compound; symmetry; system; measured; method; remark; result
Ti2Pt3; Cmcm; -; -; GGA-PBEsol; -; density of states within about 0.2 eV of the Fermi level 0.648 states/eV per atom
ScOI; C2/m; -; -; optB86b-vdW; -; theoretical smallest direct gap 2.022 eV
CaTiGe2O7; C2; -1% biaxial strain in the (001) plane; -; rigid-ion Morse (force field); -; "energy relative to the unstrained cell 1.684 meV/atom; mean in-plane stress, positive in tension -2.132 GPa"
n-butane (C₄H₁₀); -; -; -; HSE06+D3; -; volume 7.7 Å³ per atom
CrPt₃Se₈ (chromium platinum selenide); C2/m; -; -; rev-vdW-DF2; -; mean distance from the Se site to its 3 nearest neighbours 2.529 Å
Ta₃FeNi intermetallic; Cmme; -; -; MACE-MPA-0 (machine-learned potential); -; volume 15.3 Å³ per atom
SrCoZnGa₂ intermetallic; P4/mmm; -; -; HSE03; -; density of states within about 0.2 eV of the Fermi level 0.590 states/eV per atom
Co5PtCu; I4mm; +1.5% shear strain between [110] and [001]; -; GGA-PBEsol; -; magnetic moment 1.22 μB per atom
GaTaO₄ (gallium tantalum oxide); P1; -; -; GGA-PBEsol; doubtful; hole mass (harmonic mean over directions) 3.235 m_e
MgMnPd₆ intermetallic; I4mm; -; -; PET-OMat-S (machine-learned potential); -; volume 15.4 Å³ per atom
Sr₂AgSb (strontium silver antimonide); Fm3̄m; -; -; r²SCAN; -; theoretical smallest direct gap 0.478 eV
YAgS₂ (yttrium silver sulfide); C2/m; -; -; GGA-PBEsol; -; "lowest optical phonon at the zone centre (negative if imaginary) 56.71 cm⁻¹; mean electronic relative permittivity 7.327; long-wavelength refractive index (mean over directions) 2.707"
CoNi₄Si₁₀ (cobalt nickel silicide); C2/m; uniaxial strain ε = -3% along [001]; -; GGA-PBEsol; -; volume 12.6 Å³ per atom
double perovskite AgAsCl₆Cs₂; -; in the unit cell of Cs₂AgSbCl₆; -; GGA-PBEsol; -; "lowest optical phonon at the zone centre (negative if imaginary) 39.98 cm⁻¹; mean electronic relative permittivity 4.864; long-wavelength refractive index (mean over directions) 2.205; birefringence (extraordinary less ordinary index) 0.000"
2H-MoTe₂; -; shear strain of +3% between the [112̄0] and [0001] directions; -; r2SCAN+rVV10; -; "mean distance to the nearest neighbour 2.718 Å; shortest distance from Mo to its first shell of neighbours 2.718 Å; longest distance from Mo to its first shell of neighbours 2.723 Å"
rock-salt TeY; -; -; band gap 0 eV (a metal, no gap); AM05; -; theoretical band gap 0.00 eV
Pb2CdSnTe4; R-3m; -; -; SevenNet-l3i5 (machine-learned potential); -; lowest optical phonon at the zone centre (negative if imaginary) 31.73 cm⁻¹
Co2NiIn3; P4/mmm; -; -; PBEsol+DMFT; -; "largest lasting moment of a d shell in the paramagnet 0.424 μB; largest instantaneous moment of a d shell 1.415 μB; mass enhancement of the quasiparticles 1.758"
ErZr₂Ga₄ intermetallic; I4/mmm; -; -; r²SCAN; doubtful; "density of states within about 0.2 eV of the Fermi level 0.947 states/eV per atom; spin polarisation near the Fermi level -29.27 %"
CdMg₇S₅Se₃; P3m1; -; -; HSE; -; theoretical smallest direct gap 3.351 eV
3R-CCl₂Lu₂; -; uniaxial strain ε = +2% along [11̄00]; -; r²SCAN; -; hole mass (harmonic mean over directions) 1.003 m_e
TiPt₉Cu₂ intermetallic; I4/mmm; ordered, space group I4/mmm, 56% unlike pairs; -; BEEF-vdW; -; density of states within about 0.4 eV of the Fermi level 0.879 states/eV per atom
Ba₂LaTaO₆ (barium lanthanum tantalum oxide); R3̄; uniaxial strain ε = +1.5% along [11̄00]; -; GGA-PBEsol; doubtful; electron effective mass 0.74 electron masses
C₂₀H₂₈F₂O₄; P2₁/c; -; -; PBEsol+D3(BJ); -; theoretical smallest direct gap 3.837 eV